{"compound": "ordered Ga₀.₂₅Al₀.₇₅P₀.₂₅As₀.₇₅", "space_group": "#8", "method": "r2SCAN+D3(BJ)", "remark": "without LO-TO splitting", "top zone-centre optical mode [cm^-1]": 426}
{"compound": "GaBP2", "space_group": "R3m", "method": "r2SCAN50", "computed lowest direct band-gap energy E_dir [eV]": 4.420}
{"compound": "FeCu2Al4", "space_group": "I4/mmm", "method": "WC+SOC", "electronic density of states near the Fermi level (within about 0.2 eV) [states/eV per atom]": 0.474}
{"compound": "ordered In₀.₅Ga₀.₅N", "space_group": "#8", "method": "DFT (LDA)", "remark": "doubtful: it includes the strain energy of another functional's geometry", "formation energy referenced to the P63mc phases of InN and GaN [meV atom⁻¹]": 54.95}
{"compound": "KNaSrSn", "space_group": "#216", "method": "AM05", "effective mass of electrons [m₀]": 0.08}
{"compound": "ordered Hg₀.₂₅Zn₀.₅Cd₀.₂₅S₀.₂₅Se₀.₇₅", "space_group": "#8", "system": "biaxial ε∥ = +1.5%, (001) plane", "method": "AM05", "computed band-gap energy [eV]": 0.38}
{"compound": "MgHfZn₂", "space_group": "#225", "method": "DFT-PBEsol", "average volume per atom [A^3/atom]": 16.9}
{"compound": "TiNbMo₃Al", "space_group": "#38", "method": "DFT-PBEsol", "remark": "without LO-TO splitting", "top zone-centre optical mode [cm^-1]": 342}
{"compound": "NiAs-type baria", "space_group": "#194", "method": "MACE-MPA-0 (machine-learned potential)", "average volume per atom [A^3/atom]": 21.6}
{"compound": "ordered Mo₀.₂₅W₀.₇₅Se₂", "space_group": "#187", "method": "r2SCAN+rVV10", "density [g/cm^3]": 7.846, "mean nearest-neighbour distance [Å]": 2.528, "unit-cell edge length a [Å]": 6.599, "unit cell dimension c [Å]": 7.179, "Se-site bond length averaged over the 3 nearest neighbours [Å]": 2.529}
{"compound": "BaSrAlTaO6", "space_group": "F-43m", "method": "PET-OMat-S (machine-learned potential)", "lattice thermal conductivity at 300 K, averaged over x, y and z [W/m·K]": 5.364, "average κL at 300 K (isotopically pure) [W/m·K]": 5.375}
{"compound": "ordered Sc₀.₅In₀.₂₅Al₀.₂₅N", "space_group": "#166", "method": "PET-OMat-S+D3(BJ) (machine-learned potential)", "remark": "without LO-TO splitting", "top zone-centre optical mode [cm^-1]": 670}
{"compound": "lanthanum copper oxysulfide", "space_group": "#67", "method": "DFT-PBEsol", "lowest optical-branch frequency at the BZ center (negative for an imaginary mode) [cm^-1]": -27.24}
{"compound": "SrRhCoAs₂", "space_group": "#119", "method": "PET-OMat-S (machine-learned potential)", "average volume per atom [A^3/atom]": 19.4}
{"compound": "ordered CdSn₀.₅Si₀.₅N₂", "space_group": "#82", "method": "RPA@r2SCAN", "remark": "doubtful: it includes the strain energy of another functional's geometry", "E_form [eV atom⁻¹]": -0.24}
{"compound": "ZnZr₂Ti", "space_group": "#123", "method": "TPSS", "electronic density of states near the Fermi level (within about 0.2 eV) [states/eV per atom]": 1.225, "mean magnitude of the group velocity on the Fermi surface [10⁵ m/s]": 2.593}
{"compound": "In₂MnCuF₆", "space_group": "#225", "method": "DFT-PBEsol", "average volume per atom [A^3/atom]": 14.0}
{"compound": "YMoGe", "space_group": "P4/nmm", "method": "DFT-r2SCAN", "lowest optical-branch frequency at the BZ center (negative for an imaginary mode) [cm^-1]": 100.5}
{"compound": "AgCuZnGeS₄", "space_group": "#82", "method": "PET-MAD-S 1.6 (machine-learned potential)", "elastic stiffness constant C44 [GPa]": 32.24, "Poisson's ratio νH in the Hill approximation": 0.345, "longitudinal sound velocity vl (polycrystalline) [km/s]": 4.728, "S-wave velocity of the polycrystalline material [km/s]": 2.302, "elastic Debye temperature θD [K]": 283.7}
{"compound": "ordered Sn₀.₂₅Si₀.₂₅Ge₀.₅", "space_group": "#25", "system": "uniaxial strain ε = -2.4% along [100]", "method": "SCAN+rVV10", "average volume per atom [A^3/atom]": 24.2}
{"compound": "TaV₂N₃", "space_group": "#123", "method": "DFT-PBEsol", "E_form [eV atom⁻¹]": -0.68}
{"compound": "GeSbTe₃", "space_group": "#148", "method": "SevenNet-l3i5+D3(BJ) (machine-learned potential)", "average volume per atom [A^3/atom]": 30.8}
{"compound": "W₂TiAl", "space_group": "#131", "method": "DFT-r2SCAN", "resistivity ρ at 300 K [μΩ-cm]": 78.8}
{"compound": "Ba₃In₂As₂P₂", "space_group": "#5", "method": "MACE-MPA-0+D3(BJ) (machine-learned potential)", "Hill-averaged shear modulus GH [GPa]": 22.01, "isotropic Young's modulus in the Voigt–Reuss–Hill (VRH) scheme [GPa]": 56.56, "ω_max(Γ) of the simulation cell [cm^-1]": 294.8, "formation energy referenced to the C2/c phases of Ba₃In₂P₄ and Ba₃In₂As₄ [meV atom⁻¹]": 1.426, "Poisson's ratio νH in the Hill approximation": 0.285, "longitudinal sound velocity vl (polycrystalline) [km/s]": 3.768}
{"compound": "WMo2Pt", "space_group": "P42/mmc", "method": "DFT-PBEsol", "remark": "without LO-TO splitting", "top zone-centre optical mode [cm^-1]": 269}
{"compound": "ScSnTe", "space_group": "#129", "system": "external pressure of 2 GPa", "method": "DFT-PBEsol", "remark": "without LO-TO splitting", "top zone-centre optical mode [cm^-1]": 210}
{"compound": "RuIr₃", "space_group": "#187", "method": "RPA@r2SCAN", "remark": "doubtful: it includes the strain energy of another functional's geometry", "E_form [eV atom⁻¹]": 0.00}
{"compound": "HfRuIrGa", "space_group": "#216", "method": "DFT-PBEsol", "incompressibility [GPa]": 236}
{"compound": "AgCuSn₄", "space_group": "#123", "method": "MACE-MPA-0 (machine-learned potential)", "Hill-averaged shear modulus GH [GPa]": 10.32, "isotropic Young's modulus in the Voigt–Reuss–Hill (VRH) scheme [GPa]": 29.21, "elastic stiffness constant C11 [GPa]": 73.42, "elastic stiffness constant C12 [GPa]": 57.28, "elastic stiffness constant C13 [GPa]": 43.76, "elastic stiffness constant C33 [GPa]": 78.51}
{"compound": "BaCaSnSb₂", "space_group": "#36", "system": "in the BaCaZnSb₂ lattice", "method": "DFT-r2SCAN", "lowest optical-branch frequency at the BZ center (negative for an imaginary mode) [cm^-1]": 39.79}
{"compound": "TaNbMoAu", "space_group": "F-43m", "method": "PBEsol+DMFT", "largest lasting magnetic moment of any d shell in the paramagnetic regime [μB]": 0.136, "instantaneous d-shell moment (maximum over sites) [μB]": 1.754, "quasiparticle mass enhancement factor m*/mb": 1.066}
{"compound": "In₂ZrF₆", "space_group": "#12", "system": "uniaxial strain ε = +1% along [100]", "method": "r2SCAN+SOC", "average volume per atom [A^3/atom]": 19.5}